Calculated properties

orthorhombic TiTaVN$_{3}$ (Imm2, No. 44) by DFT (r2SCAN) -> a-axis length 3.010 angstrom, length of lattice vector b 4.256 angstrom, c 9.098 angstrom, mass per unit volume 9.168 g/cc, avg. NN distance r$_{NN}$ 2.103 angstrom